First-principles data

the reaction RuCp2* + H* → Ru(Cp)* + CpH* on Ru(0001) precovered with 7.5 H per nm² (A = 1.59 nm²) was studied in harmonic transition-state theory on rev-vdW-DF2 (remark: this method missed its lab check on clean surfaces' barriers; the path may rise further; only an estimate, as no saddle converged; may be too fast, as any rise to the separated fragments isn't counted), where its log10(kf/s⁻¹) at 200 °C, per site at unit coverages equals -7.9, its log10(kf/s⁻¹) at 300 °C, per site at unit coverages equals -4.3 and its log10(kf/s⁻¹) at 400 °C, per site at unit coverages equals -1.7.